Computed values

beta-ReCl₄ (space group P2/c) by r²SCAN+rVV10 -> mean on site force constant (Re) 349 N/m, mean on site force constant (Cl) 115 N/m
Ga3SiCN3 (space group Pm) by r²SCAN -> mean on site force constant (Ga) 295 N/m, mean on site force constant (Si) 457 N/m, mean on site force constant (C) 367 N/m, mean on site force constant (N) 328 N/m
Zn₂PN₃ (space group Cmc2₁) by r²SCAN -> mean on site force constant (Zn) 167 N/m, mean on site force constant (P) 693 N/m, mean on site force constant (N) 366 N/m
VSe₄ (space group C2/c) by r²SCAN+rVV10 -> mean on site force constant (V) 226 N/m, mean on site force constant (Se) 138 N/m
CsTbS₂ (space group R3̄m) by r²SCAN+rVV10 -> mean on site force constant (Cs) 37 N/m, mean on site force constant (Tb) 132 N/m, mean on site force constant (S) 93 N/m
YMn₂Ge₂ (space group I4/mmm) by r²SCAN -> mean on site force constant (Y) 77 N/m, mean on site force constant (Mn) 123 N/m, mean on site force constant (Ge) 144 N/m
SrCa2CuF8 (space group P-1) by r²SCAN -> mean on site force constant (Sr) 159 N/m, mean on site force constant (Ca) 134 N/m, mean on site force constant (Cu) 235 N/m, mean on site force constant (F) 96 N/m
SbSiTe3 (space group R-3) by r²SCAN+rVV10 -> mean on site force constant (Sb) 73 N/m, mean on site force constant (Si) 197 N/m, mean on site force constant (Te) 86 N/m
Ba₂CuF₆ (space group Cmce) by r²SCAN -> mean on site force constant (Ba) 104 N/m, mean on site force constant (Cu) 264 N/m, mean on site force constant (F) 82 N/m
olivine-type NaHoGeO₄ by r²SCAN -> mean on site force constant (Na) 62 N/m, mean on site force constant (Ho) 248 N/m, mean on site force constant (Ge) 594 N/m, mean on site force constant (O) 232 N/m
MnV2O5 (space group Cmcm) by r²SCAN+U -> mean on site force constant (Mn) 181 N/m, mean on site force constant (V) 381 N/m, mean on site force constant (O) 206 N/m
Ga2Te3 (space group Imm2) by r²SCAN+rVV10 -> mean on site force constant (Ga) 125 N/m, mean on site force constant (Te) 106 N/m
CsYCdSe₃ (space group Cmcm) by r²SCAN+rVV10 -> mean on site force constant (Cs) 26 N/m, mean on site force constant (Y) 104 N/m, mean on site force constant (Cd) 106 N/m, mean on site force constant (Se) 94 N/m
Zr₃TaC₄ (space group Cmmm) by r²SCAN -> mean on site force constant (Zr) 282 N/m, mean on site force constant (Ta) 230 N/m, mean on site force constant (C) 218 N/m
Tb(SO₄)F·H₂O (space group P2₁/c) by r²SCAN -> mean on site force constant (Tb) 239 N/m, mean on site force constant (H) 281 N/m, mean on site force constant (S) 1254 N/m, mean on site force constant (O) 420 N/m, mean on site force constant (F) 106 N/m
RbSmTe₂ (space group R3̄m) by r²SCAN+rVV10 -> mean on site force constant (Rb) 31 N/m, mean on site force constant (Sm) 92 N/m, mean on site force constant (Te) 73 N/m
Ca₂VN₃ (space group C2/c) by r²SCAN -> mean on site force constant (Ca) 114 N/m, mean on site force constant (V) 640 N/m, mean on site force constant (N) 232 N/m
CaAl2Si2-type BaCd₂As₂ (space group P3̄m1) by r²SCAN+rVV10 -> mean on site force constant (Ba) 70 N/m, mean on site force constant (Cd) 68 N/m, mean on site force constant (As) 101 N/m
BiScO₃ (space group C2/c) by r²SCAN -> mean on site force constant (Bi) 215 N/m, mean on site force constant (Sc) 234 N/m, mean on site force constant (O) 159 N/m
BaCu2O4 (space group I41/a) by r²SCAN -> mean on site force constant (Ba) 109 N/m, mean on site force constant (Cu) 380 N/m, mean on site force constant (O) 204 N/m
Mg₂TiO₄ (space group P4₁22) by r²SCAN -> mean on site force constant (Mg) 188 N/m, mean on site force constant (Ti) 365 N/m, mean on site force constant (O) 220 N/m
HfSnO₄ (space group Cmmm) by r²SCAN -> mean on site force constant (Hf) 361 N/m, mean on site force constant (Sn) 404 N/m, mean on site force constant (O) 224 N/m
KAlSiS₄ (space group I4̄) by r²SCAN+rVV10 -> mean on site force constant (K) 48 N/m, mean on site force constant (Al) 208 N/m, mean on site force constant (Si) 293 N/m, mean on site force constant (S) 158 N/m
RbCd(CO₃)F (space group P6̄c2) by r²SCAN -> mean on site force constant (Rb) 46 N/m, mean on site force constant (Cd) 146 N/m, mean on site force constant (C) 888 N/m, mean on site force constant (O) 390 N/m, mean on site force constant (F) 57 N/m